Computed values

When BaCuGe₃ (No. 107) is calculated with DFT-r2SCAN, the formation energy per atom is -0.37 eV atom⁻¹. When La2MgZnN (P4/mmm) (at 3 GPa) is calculated with HISS (remark: without LO-TO splitting), the highest Γ-point phonon frequency is 559 cm-1. We ran BEEF-vdW on Mg₂La₂Pd (No. 139) ((001) biaxial strain, ε = +3%) and found that its lowest Γ-point phonon frequency excluding acoustic modes (imaginary reported as negative) is 36.80 cm-1. When TiVCr₄ (No. 216) (in the TiTaCr₄ lattice) is calculated with DFT (LDA), the density of electronic states g(E) within roughly 0.2 eV on either side of the Fermi level is 0.770 states/eV per atom. We ran DFT-PBEsol on Mn₂AlSi (No. 123) and found that its lowest Γ-point phonon frequency excluding acoustic modes (imaginary reported as negative) is 215.7 cm-1. We ran vdW-DF-cx on antifluorite Mg₂C ((001) biaxial strain, ε = -1.5%) and found that its strain energy per atom is 5.152 meV atom⁻¹ and its average in-plane stress (tensile positive) is -4.207 GPa. When NiO₂F (No. 20) is calculated with TM (remark: doubtful: it includes the strain energy of another functional's geometry), the formation energy per atom is -0.81 eV atom⁻¹. When TlGaSSe (No. 12) (+1.5% strain applied along the [100] axis) is calculated with rVV10, the strain energy per atom is 0.652 meV atom⁻¹ and the tension-positive uniaxial stress is 0.547 GPa. We ran DFT-HSE06 on TaW5 (Cmmm) and found that its volume per atom is 16.1 Å3/atom. We ran r2SCAN-L on Zr₈Pt₂AgAu (No. 139) ((100) biaxial strain, ε = -0.8%) and found that its density of electronic states g(E) within roughly 0.4 eV on either side of the Fermi level is 0.645 states/eV per atom. We ran HISS on W₃Ta (No. 166) and found that its volume per atom is 16.1 Å3/atom. We ran DFT-PBEsol on SrMgS₂O₈ (No. 164) and found that its bulk elastic modulus is 72 GPa. We ran LDA+SOC on tetra-auricupride (AuCu) (+1% strain applied along the [100] axis) and found that its density of electronic states g(E) within roughly 0.2 eV on either side of the Fermi level is 0.298 states/eV per atom and its average Fermi velocity is 9.212 10⁵ m/s. When ZrCrAu8 (P4/m) is calculated with DFT-PBEsol, the elastic Debye temperature θ_D is 212.9 K. We ran v2-sregTM on Rh4Ni (I4/m) and found that its density of electronic states g(E) within roughly 0.2 eV on either side of the Fermi level is 1.510 states/eV per atom. We ran HLE16 on Cs3Rb5S4 (Pm) and found that its effective mass of electrons is 0.45 m_e.